compound; theory; remark; formation energy of the Au vacancy [eV]; formation energy of the Au self-interstitial [eV]
Au self-diffusion along the Σ5 (310)[001] symmetric tilt boundary in fcc Au; r2SCAN; this method missed its lab check; 0.17; 0.71